Q: What does r²SCAN give for KPb2 (P63/mmc)?
A: The r2SCAN electron-phonon resistivity at 300 K in the lowest-resistivity direction is 50.74 micro-ohm cm, the maximum-to-minimum directional resistivity ratio from the r²SCAN functional is 1.02, the electron-phonon resistivity at 77 K in the Ziman approximation is 12.22 micro-ohm cm, the temperature coefficient of resistivity (TCR) due to electron-phonon scattering at 300 K, calculated with r2SCAN is 0.337 % per K, the Drude relaxation time at 300 K (r2SCAN) is 5.1 fs and the ħω_p (r²SCAN) is 4.34 eV.

Q: What does r²SCAN give for CsCl-type ScIr?
A: The r2SCAN electron-phonon resistivity at 300 K in the lowest-resistivity direction is 3.08 micro-ohm cm, the maximum-to-minimum directional resistivity ratio from the r²SCAN functional is 1, the phonon contribution to the resistivity at 77 K (Ziman formula, r2SCAN meta-GGA) is 0.49 micro-ohm cm, the temperature coefficient of resistivity (TCR) due to electron-phonon scattering at 300 K, calculated with r2SCAN is 0.37 % per K, the Drude relaxation time at 300 K (r2SCAN) is 126.5 fs and the ħω_p (r²SCAN) is 3.55 eV.